First-principles data

compound; symmetry; system; method; remark; result; lab value
RuCoNiGe6; Imm2; (110) surface, 6.6 Å film; r2SCAN+rVV10; doubtful: it includes the strain energy of another functional's geometry; γ_surf 1.07 J/m2; -
tetragonal Y3InN4; #139; substitutional Ga impurity at the In site, on 1 of 4 sublattice sites; r²SCAN; -; "a-axis length 4.862 Å; cell parameter along the c axis 9.625 Å; ⟨d⟩ from the doped site to its 6 NNs 2.439 Å; relative change in volume per atom -0.056 %"; -
1T-SnSe2; -; two-dimensional crystal, 5-layer slab; HSEsol; -; calculated min. direct gap 1.429 eV; bulk SnSe2 (CdI2 type, P-3m1): smallest direct gap = 1.62 eV (single crystal, 300 K, forbidden direct transitions, optical absorption edge)
zinc-blende ZnTe; -; substitutional Cl impurity at the Te site, on 1 of 16 sublattice sites; GGA-PBEsol; doubtful: it includes the strain energy of another functional's geometry; substitution energy 0.69 eV; -
TiAg3; Pm-3m; -; GGA-PBEsol; -; "N(E) within ~0.2 eV of EF 1.379 states/eV per atom; spin polarization near the Fermi level 53.40 %; largest on-site spin moment 1.288 Bohr magnetons"; -
tetragonal Ti2Ag; #139; substitutional In impurity at the Ag site, on 1 of 9 sublattice sites; SevenNet-l3i5 (machine-learned potential); -; substitution energy -0.16 eV; -
orthorhombic Ba2CuO3 (1 0 0); #71; 7.6 Å thin film; GGA-PBEsol; -; "average nearest-neighbor distance 2.121 Å; vertical distance between the film's topmost and bottommost nuclei 6.004 Å; shortest nearest-neighbor distance 1.908 Å"; -
rhombohedral Hf2ZrSe6; #148; two-dimensional crystal, 2-layer slab; HSE06@PBE; -; E_vac − E_CBM 4.72 eV; -
SrCa6Pb; P4/mmm; neutral Pb interstitial, 32-atom cell; GGA-PBE; -; N(E) within ~0.4 eV of EF 0.818 states/eV per atom; -
rhombohedral Ti2CN (11-20); #166; 7.5 Å thin film; GGA-PBEsol; -; WF 3.68 eV; -
NiAs-type SnCu (10-10); -; 14.3 Å thin film; r²SCAN; -; γ_surf 0.88 J/m2; -
orthorhombic BaTiO3; #38; neutral F at an interstitial site, 30-atom simulation cell; GGA-PBE; -; "calculated largest gap near EF 1.164 eV; calculated energy separation between the highest filled and lowest empty states 1.164 eV"; undoped BaTiO3 (tetragonal perovskite): band gap = 3.2 eV (approximate value)
InAl2BP4; P3m1; (11-20) surface, 7.5 Å film; GGA-PBEsol; -; γ_surf 0.45 J/m2; -
M'-YTaO4; P2/c; (010) surface, 11.1 Å film; GGA-PBE; -; γ_surf 0.58 J/m2; -
Na6AsPSe8; P-4; -; revTPSS; doubtful: it includes the strain energy of another functional's geometry; E_form -0.79 eV per atom; -
HgZnSiS4; I-4; -; GGA-PBE; -; "calculated largest gap near EF 1.674 eV; calculated energy separation between the highest filled and lowest empty states 1.674 eV"; -